{"formula": "orthorhombic magnesia (MgO)", "sg": "Ibam", "xc": "r²SCAN+SOC", "valence-band spin-splitting energy [meV]": 0.00, "valence-band spin-splitting coefficient α [eV Å]": 0.00, "spin-orbit-induced spin splitting in the conduction band [meV]": 0.00, "spin-splitting coefficient α_CB [eV Å]": 0.00}
{"formula": "tetragonal Sn3AgK3Se8", "sg": "P4/nbm", "xc": "r²SCAN+SOC", "valence-band spin-splitting energy [meV]": 0.00, "valence-band spin-splitting coefficient α [eV Å]": 0.00, "spin-orbit-induced spin splitting in the conduction band [meV]": 0.00, "spin-splitting coefficient α_CB [eV Å]": 0.00}
{"formula": "monoclinic Sc2BrCl2", "sg": "C2/m", "xc": "r²SCAN+SOC", "valence-band spin-splitting energy [meV]": 0.00, "valence-band spin-splitting coefficient α [eV Å]": 0.00, "spin-orbit-induced spin splitting in the conduction band [meV]": 0.00, "spin-splitting coefficient α_CB [eV Å]": 0.00}
{"formula": "monoclinic Na3SiS3", "sg": "P21/c", "xc": "r²SCAN+SOC", "valence-band spin-splitting energy [meV]": 0.00, "valence-band spin-splitting coefficient α [eV Å]": 0.00, "spin-orbit-induced spin splitting in the conduction band [meV]": 0.00, "spin-splitting coefficient α_CB [eV Å]": 0.00}